compound; case; method; remark; vertical transition energy for radiative hole capture, initial charge state -1 [eV]
m-hafnium oxide; tin at the hafnium position, net spin 0 μB at charge 0 and 1 μB at charge -1; HSE06; "one charge is never the lowest (negative U); the host also self-traps holes; such energies were too low in their lab check"; 3.43